Calculated properties

## IrPtPd4Ge8 (space group P-1)
DFT-r2SCAN results
volume: 17.0 Å³/atom